- LiCa2BiTi4O12 [I4/mmm], at 4 GPa: B3LYP computed direct band gap 3.878 eV
- rhombohedral ordered Sn0.125Ge0.125Si0.75 [R3m]: LDA computed direct band gap 0.186 eV
- cubic perovskite caesium lead bromide, at 1 GPa: revPBE computed direct band gap 1.784 eV
- NaInTe2 [I4/mcm]: HSE06 computed direct band gap 1.542 eV